| compound | symmetry | system | functional | remark | result |
|---|---|---|---|---|---|
| FeMoTa2 | P4/mmm, tetragonal | - | PBEsol | - | heat of formation -0.16 eV atom⁻¹ |
| W2MnMgO8 | P2, monoclinic | 1/1 SL | HSE06 | not the ground state | me* 1.93 m₀ |
| CaCdO2 | P4/mmm | 1 + 1 superlattice | r2SCAN | - | mean atomic volume 13.4 Å^3/atom |
| NaKPo | P4/nmm, tetragonal | - | PET-MAD-S 1.6 (machine-learned potential) | - | mean atomic volume 36.7 Å^3/atom |
| Sr2Pt6BC | P4mm | 1 + 1 superlattice | PBEsol | - | DOS near EF (about ±0.4 eV) 0.282 states/eV per atom; G_VRH 53.46 GPa; Hill-averaged Young's modulus 145.1 GPa; single-crystal elastic constant C11 221.0 GPa; single-crystal elastic constant C12 156.6 GPa; single-crystal elastic constant C13 130.4 GPa |
| LaCuAuGaGe | Imm2 | 3 + 3 superlattice | r2SCAN | - | DOS near EF (about ±0.4 eV) 0.398 states/eV per atom |
| CaSrO2 | R-3m, rhombohedral | 1/1 SL | MACE-MPA-0+D3(BJ) (machine-learned potential) | - | G_VRH 68.60 GPa; Hill-averaged Young's modulus 168.2 GPa; Voigt-Reuss-Hill Poisson ratio ν_VRH 0.226; vL (polycrystal) 6.700 km/s; S-wave velocity of the polycrystalline material 3.988 km/s; ΘD (elastic) 528.7 K |
| Co3NiCa4 | Pmm2, orthorhombic | - | BEEF-vdW | - | net spin moment 0.32 μB/atom |